## ordered Ga$_{0.4}$Al$_{0.6}$As (Cm, monoclinic)
DFT-PBEsol results
CBM effective mass: 0.08 m_e

## GaAl$_2$As$_3$ (Cmc2$_1$, orthorhombic)
DFT (r2SCAN) results
CBM effective mass: 0.29 m_e

## LiCdI$_3$ (C2/m, monoclinic)
r2SCAN-L results
CBM effective mass: 0.41 m_e

## Y$_2$PbTe$_4$ (C2/m, monoclinic)
DFT (r2SCAN) results
CBM effective mass: 0.29 m_e